Computed values

Task: estimate the HSE06 result for H at the Se position in zinc-blende ZnSe (charge +1, H relaxed off the site).
Answer: distance r(H–Zn) to the 2 nearest Zn atoms adjacent to H or to its site before relaxation 1.80 Å, H–Zn stretching force constant for the 2 nearest Zn atoms among the neighbors of H and of its initial site 1.5 eV/Å², distance r(H–Zn) to the 3rd–4th nearest Zn (counting atoms neighbouring H or its initial position) 3.62 Å and radial force constant for the 3rd to 4th shortest H–Zn contacts (counting Zn atoms neighbouring H or its unrelaxed site) -0.2 eV/Å²